At the HSE06 hybrid DFT level, Y4Zr3O12 (#12) shows a calculated bandgap energy of 4.8 eV. At the HSE06 hybrid DFT level, K5InSe4 (#61) shows a calculated bandgap energy of 2.8 eV. According to HSE06 hybrid DFT, BaTiF6 (#166) has a calculated bandgap energy of 6.7 eV. According to HSE06 hybrid DFT, Ba2Hf3O8 (#12) has a calculated bandgap energy of 5.7 eV. According to G0W0 with spin-orbit coupling, CsBC5 (#187) has a calculated bandgap energy of 0.7 eV. At the r2SCAN meta-GGA level, Ag2SiO3 (#36) shows a calculated bandgap energy of 0.7 eV. At the r2SCANh level, wurtzite GaAs shows a calculated bandgap energy of 1.5 eV. When GaAs (phase not stated) is measured, the band gap is 1.43 eV (near room temperature). At the HSE06 hybrid DFT level, Na10CaPdSc4In2O16 (P-1) shows a calculated bandgap energy of 4.0 eV. According to r2SCAN meta-GGA, Co3Ge (#221) has a calculated bandgap energy of 0.0 eV. According to HSE06 hybrid DFT, LuCoH3 (#63) has a calculated bandgap energy of 0.5 eV. According to TASK, CaBe2P2 (#164) has a calculated bandgap energy of 1.4 eV. According to HSE06 hybrid DFT, TiNb3Te3I5 (#160) has a calculated bandgap energy of 1.1 eV. According to r2SCAN meta-GGA, Mn5Fe2H13 (P-31c) has a calculated bandgap energy of 0.0 eV. At the HSE06 hybrid DFT level, GaAlTe5 (#82) shows a calculated bandgap energy of 1.8 eV. At the HSE06 hybrid DFT level, Ga4Al3Ge14P7 (Pmm2) shows a calculated bandgap energy of 1.0 eV. According to r2SCAN meta-GGA, Ca2H2Te (#139) has a calculated bandgap energy of 1.6 eV. At the HSE06 hybrid DFT level, Fe3RuS8 (#10) shows a calculated bandgap energy of 2.1 eV. At the HSE06 hybrid DFT level, BaAl4SnTe8 (C2) shows a calculated bandgap energy of 2.3 eV. According to r2SCAN+U, TlCuO (#167) has a calculated bandgap energy of 1.1 eV. According to r2SCAN+rVV10, BiHgSe (#164) has a calculated bandgap energy of 0.0 eV. At the HSE06 hybrid DFT level, Cu4MgNb2Te8 (#5) shows a calculated bandgap energy of 1.4 eV. At the HSE06 hybrid DFT level, Cu2Al2TeSe3 (#5) shows a calculated bandgap energy of 2.1 eV. At the r2SCAN meta-GGA level, CaCuP3 (#19) shows a calculated bandgap energy of 1.0 eV. At the r2SCAN meta-GGA level, Ba2Sr3P3H (P63cm) shows a calculated bandgap energy of 1.3 eV.